Simulation summary

formula; system; theory; remark; site-averaged electrostatic potential difference φ_2 − φ_1 (layers indexed bottom to top) [mV]; site-averaged electrostatic potential difference φ_3 − φ_2 (layers indexed bottom to top) [mV]; site-averaged electrostatic potential difference φ_4 − φ_3 (layers indexed bottom to top) [mV]; site-averaged electrostatic potential difference φ_5 − φ_4 (layers indexed bottom to top) [mV]; site-averaged electrostatic potential difference φ_6 − φ_5 (layers indexed bottom to top) [mV]
AbA/BcB/CaC/AbA/BcB/AbA-stacked 6-layer WSe₂; bottom-up stacking notation, uppercase anions; optB86b-vdW; not checked against measurements; -41.0; -50.6; -50.5; -48.8; 39.1